magnesium diffusing through bulk aluminum by GGA-PBEsol (remark: the same calculation in r2SCAN missed its lab check) => migration barrier of the pair of substitutional Mg and a vacancy on Al sites 0.58 eV